Simulation summary

FeO4Ru (Imm2); CHGNet 0.3.0 (machine-learned potential); Voigt–Reuss–Hill shear modulus 47.53 GPa; Hill Young's modulus EH 126.6 GPa; νH 0.331; vL (polycrystal) 5.769 km/s; transverse wave speed cT in a polycrystalline solid 2.898 km/s; θD^el 437.7 K
Ga3BP4 (I-42m), I-42m order; PET-OMAD-S (machine-learned potential); Voigt–Reuss–Hill shear modulus 55.82 GPa; Hill Young's modulus EH 139.9 GPa; highest Γ-point phonon frequency of the simulation cell 627.6 1/cm; energy relative to the P-4m2 ordering -52.10 meV per atom; νH 0.254; Vickers hardness (empirical model) 8.428 GPa
CdPb4Se5 (R-3m); PET-MAD-S 1.6 (machine-learned potential); Voigt–Reuss–Hill shear modulus 19.77 GPa; Hill Young's modulus EH 52.51 GPa; single-crystal elastic constant C11 72.69 GPa; single-crystal elastic constant C12 39.67 GPa; single-crystal elastic constant C13 39.99 GPa; single-crystal elastic constant C33 72.98 GPa
WZn12 (Im-3); PET-OMat-S (machine-learned potential); Voigt–Reuss–Hill shear modulus 11.76 GPa; Hill Young's modulus EH 33.64 GPa; single-crystal elastic constant C11 102.8 GPa; single-crystal elastic constant C12 69.49 GPa; single-crystal elastic constant C44 9.29 GPa; νH 0.430
BaF2Sr (R-3m); DFT-LDA; Voigt–Reuss–Hill shear modulus 19.07 GPa; Hill Young's modulus EH 51.26 GPa; single-crystal elastic constant C11 85.89 GPa; single-crystal elastic constant C12 43.22 GPa; single-crystal elastic constant C13 37.28 GPa; single-crystal elastic constant C33 86.76 GPa
SrCaPt2O6 (C2/m); r2SCAN meta-GGA; Voigt–Reuss–Hill shear modulus 77.19 GPa; Hill Young's modulus EH 200.2 GPa; νH 0.297; vL (polycrystal) 5.596 km/s; transverse wave speed cT in a polycrystalline solid 3.007 km/s
N8Y5Zr3 (R-3m); PET-MAD-S 1.6 (machine-learned potential); Voigt–Reuss–Hill shear modulus 140.5 GPa; Hill Young's modulus EH 332.6 GPa; single-crystal elastic constant C11 357.4 GPa; single-crystal elastic constant C12 79.63 GPa; single-crystal elastic constant C13 86.07 GPa; single-crystal elastic constant C33 358.6 GPa
Ac2NOCl (P3m1); GGA-PBEsol; Voigt–Reuss–Hill shear modulus 29.02 GPa; Hill Young's modulus EH 75.82 GPa; single-crystal elastic constant C11 126.6 GPa; single-crystal elastic constant C12 73.67 GPa; single-crystal elastic constant C13 37.74 GPa
BaO8Sc4Sr (P-31m); SevenNet-l3i5 (machine-learned potential); Voigt–Reuss–Hill shear modulus 21.41 GPa; Hill Young's modulus EH 58.48 GPa; single-crystal elastic constant C11 111.4 GPa; single-crystal elastic constant C12 86.53 GPa; single-crystal elastic constant C13 42.98 GPa; single-crystal elastic constant C33 98.13 GPa
GeSi11 (P31m); GFN1-xTB (tight binding); Voigt–Reuss–Hill shear modulus 43.29 GPa; Hill Young's modulus EH 110.4 GPa; single-crystal elastic constant C11 146.9 GPa; single-crystal elastic constant C12 53.94 GPa; single-crystal elastic constant C13 41.73 GPa; single-crystal elastic constant C33 167.4 GPa
Ag3Li (Pm-3m), in the unit cell of PtAg3; MACE-MPA-0 (machine-learned potential); Voigt–Reuss–Hill shear modulus 23.79 GPa; Hill Young's modulus EH 63.51 GPa; single-crystal elastic constant C11 79.51 GPa; single-crystal elastic constant C12 56.22 GPa; single-crystal elastic constant C44 38.24 GPa; νH 0.335
CGeSi4 (Imm2); PET-OMat-S (machine-learned potential); Voigt–Reuss–Hill shear modulus 70.79 GPa; Hill Young's modulus EH 172.7 GPa; νH 0.220; Vickers hardness (empirical model) 10.69 GPa; vL (polycrystal) 7.876 km/s; transverse wave speed cT in a polycrystalline solid 4.719 km/s
BGaP2 (P-4m2), in the unit cell of GaBAs2; MACE-MPA-0 (machine-learned potential); Voigt–Reuss–Hill shear modulus 42.22 GPa; Hill Young's modulus EH 100.4 GPa; single-crystal elastic constant C11 108.6 GPa; single-crystal elastic constant C12 14.76 GPa; single-crystal elastic constant C13 30.86 GPa; single-crystal elastic constant C33 116.9 GPa
Ge2SiSn (Pmm2); r2SCAN meta-GGA; Voigt–Reuss–Hill shear modulus 46.50 GPa; Hill Young's modulus EH 113.0 GPa; νH 0.215; Vickers hardness (empirical model) 7.021 GPa; vL (polycrystal) 5.132 km/s; transverse wave speed cT in a polycrystalline solid 3.092 km/s
AlCdSbTe (R3m); SevenNet-l3i5 (machine-learned potential); Voigt–Reuss–Hill shear modulus 13.39 GPa; Hill Young's modulus EH 35.83 GPa; single-crystal elastic constant C11 58.02 GPa; single-crystal elastic constant C12 29.81 GPa; single-crystal elastic constant C13 22.69 GPa; single-crystal elastic constant C33 64.46 GPa
Al7As3N2P2 (R3m); PET-OMat-S (machine-learned potential); Voigt–Reuss–Hill shear modulus 28.38 GPa; Hill Young's modulus EH 76.49 GPa; single-crystal elastic constant C11 108.1 GPa; single-crystal elastic constant C12 77.78 GPa; single-crystal elastic constant C13 48.99 GPa; single-crystal elastic constant C33 193.7 GPa